Simulation summary

AlRu in Pm-3m, Cr diffusion via vacancies, substitutional on the Al site, paired with V_Al by PBEsol on r2SCAN geometries (remark: in the lowest pair an atom of Ru has filled the Al vacancy and left its own site empty) → magnetic moment of Cr in the lowest-energy state 0.36 Bohr magnetons
B2Nb in P6/mmm, one added atom of chromium, in a B site, the original B pushed off it by r2SCAN meta-GGA → atomic magnetic moment of chromium 0 Bohr magnetons, trace of the relaxation volume tensor 19.3 Å^3, minimum Cr-B distance 1.95 Å